When substitutional silicon on the hafnium site adjacent to substitutional silicon on the hafnium site in monoclinic hafnia (charge -1, spin 1/2, about C1 symmetry, nucleus: O with 1 Si at 1.67 Å and 2 Hf at 2.12 to 2.19 Å, 1.67 Å from the atom with the most spin) is calculated with r²SCAN on HSE06 geometries (remark: this charge is never the stable one; in a test radical the isotropic part was over 25% off the all-electron value), the isotropic ¹⁷O hyperfine constant A_iso is -53.6 MHz and the ¹⁷O anisotropic hfi parameter (A∥ − a)/2 is -7.45 MHz.

When substitutional magnesium on the zirconium site adjacent to substitutional nitrogen on the oxygen site in monoclinic zirconium dioxide (charge +2, spin 1/2, on the O site with 3 Zr at a mean 2.09 Å, about C1 symmetry, nucleus: O with 1 N at 1.31 Å and 2 Zr at 2.17 to 2.47 Å, 1.31 Å from the atom with the most spin) is calculated with DFT-HSE06, the isotropic ¹⁷O hyperfine constant A_iso is -21.3 MHz, the ¹⁷O anisotropic hfi parameter (A∥ − a)/2 is -37.8 MHz, the ¹⁷O nuclear quadrupole coupling e²Qq/h is -11.5 MHz, the η is 0.61, the Voronoi spin population of the atom is 0.212 electrons and the PAW-sphere s spin population of the atom is 0.004 electrons.

We ran PBEsol on HSE06 geometries on substitutional fluorine on the oxygen site adjacent to substitutional titanium on the hafnium site in ordered Hf0.5Zr0.5O2 (space group Pc) (polar orthorhombic phase, Hf and Zr in alternate (001) planes, charge -1, spin 1, on the O site with 2 Hf and 1 Zr at a mean 2.11 Å, about C1 symmetry, nucleus: O with 1 Hf at 2.10 Å, 2 Zr at 2.13 to 2.18 Å and 1 Ti at 2.20 Å, 2.2 Å from the atom with the most spin) and found that its isotropic ¹⁷O hyperfine constant A_iso is 1.81 MHz, its ¹⁷O anisotropic hfi parameter (A∥ − a)/2 is -1.33 MHz and its Voronoi spin population of the atom is 0.041 electrons.

We ran DD-PBE0 on HSE06 geometries on Al on Y's site next to interstitial H in cubic Y2O3 (space group Ia-3) (charge +2, spin 1/2, on the Y site with 6 O at a mean 2.28 Å, about C1 symmetry, nucleus: O with 1 Al at 1.82 Å and 3 Y at 2.38 to 2.60 Å, 2.93 Å from the atom with the most spin) and found that its isotropic ¹⁷O hyperfine constant A_iso is -4.85 MHz, its ¹⁷O anisotropic hfi parameter (A∥ − a)/2 is -6.26 MHz, its ¹⁷O nuclear quadrupole coupling e²Qq/h is -2.52 MHz and its Voronoi spin population of the atom is 0.034 electrons.

We ran DFT-HSE06 on substitutional gallium on the aluminum site adjacent to an aluminum vacancy in sapphire (aluminum oxide) (charge 0, spin 3/2, about C1 symmetry, nucleus: O with 4 Al at 1.86 to 2.07 Å, 5.56 Å from the atom with the most spin) (remark: a state with opposed spins is lower; the ground state is unsure) and found that its isotropic ¹⁷O hyperfine constant A_iso is -11.9 MHz, its ¹⁷O anisotropic hfi parameter (A∥ − a)/2 is -8.63 MHz, its ¹⁷O nuclear quadrupole coupling e²Qq/h is 3.50 MHz, its η is 0.75, its Voronoi spin population of the atom is 0.148 electrons and its PAW-sphere s spin population of the atom is 0.006 electrons.

When Cl on O's site next to Li on Ga's site in β-Ga2O3 (space group C2/m) (charge +1, spin 1, on the Ga site with 4 O at a mean 1.84 Å and the O site with 3 Ga at a mean 1.91 Å, about Cs symmetry, nucleus: O with 3 Ga at 1.86 to 2.04 Å, 2.4 Å from the atom with the most spin, mean of 2 alike) is calculated with DD-PBE0 on HSE06 geometries, the isotropic ¹⁷O hyperfine constant A_iso is -22.3 MHz, the ¹⁷O anisotropic hfi parameter (A∥ − a)/2 is -14.9 MHz, the ¹⁷O nuclear quadrupole coupling e²Qq/h is 2.54 MHz and the Voronoi spin population of the atom is 0.170 electrons.